Calculated properties

formula & symmetry & case & theory & remark & highest stable charge state [e] & lower end of the stable charge-state range [e] \\
\hline
molybdenite (MoS2) & P6_3/mmc & Cr interstitial (Cr_i) & HSE06 & a lower state may be missing; a further charge may be stable; this method missed its lab check & 2 & 0.00 \\
ordered AlSb0.5As0.5 & P-4m2 & Sr dopant on an Al site (Sr_Al), ordered alloy & DD-RSH-CAM & this method missed its lab check & 1 & -1 \\